First-principles data

compound; system; method; remark; solution energy (taking up fluorite CeO2 and giving off monoclinic HfO2) [eV per Ce]; vacuum-level offset of the doped film minus that of the undoped film (dopant-side face relative to the opposite face) [eV]
unsupported 6-cation-layer HfO2 (-111) slab cleaved from the monoclinic P21/c phase; bare, doped with 1 Ce for Hf per 44 Å² cell, dopants in the second cation layer; LDA on r²SCAN+rVV10 geometries; not checked against measurements; 0.881; 0.00